Simulation summary

We ran r²SCAN+U on Ni2VO3(PO4) (space group Cm) and found that its constant-volume specific heat (Cv, 298 K) is 0.613 J g⁻¹ K⁻¹.

We ran r2SCAN meta-GGA on Ca$_4$BiAsO (space group I4mm, tetragonal) and found that its constant-volume specific heat (Cv, 298 K) is 0.352 J g⁻¹ K⁻¹.

We ran r²SCAN+rVV10 on CuSn(NH$_3$)$_2$(OH)$_6$ (space group P-1, triclinic) and found that its constant-volume specific heat (Cv, 298 K) is 0.819 J g⁻¹ K⁻¹.

When KNdTe$_2$ (space group R-3m, rhombohedral) is calculated with r²SCAN+rVV10, the constant-volume specific heat (Cv, 298 K) is 0.223 J g⁻¹ K⁻¹.

We ran r²SCAN+U on Ca$_3$ZnCoO$_6$ (space group C2/c, monoclinic) and found that its constant-volume specific heat (Cv, 298 K) is 0.643 J g⁻¹ K⁻¹.

We ran r²SCAN+rVV10 on Ge2SeS3 (space group Cm) and found that its constant-volume specific heat (Cv, 298 K) is 0.416 J g⁻¹ K⁻¹.

We ran r2SCAN meta-GGA on YIn(AsO$_4$)$_2$ (space group I-4m2, tetragonal) and found that its constant-volume specific heat (Cv, 298 K) is 0.457 J g⁻¹ K⁻¹.

We ran r2SCAN meta-GGA on ZnBeSe$_2$ (space group Cm, monoclinic) and found that its constant-volume specific heat (Cv, 298 K) is 0.377 J g⁻¹ K⁻¹.